First-principles data

Within HSE06 with spin-orbit coupling where it matters, averaged at 300 K, over all directions, defect chalcopyrite CdAl2Se4 [I-4] is found to have an average effective mass of holes with the HSE06 hybrid functional of 1.35 m_0.
Within r²SCAN+rVV10, a (11-1)-oriented surface of Sn3BaS4 [Pm] is found to have a γ_surf of 0.43 J m⁻².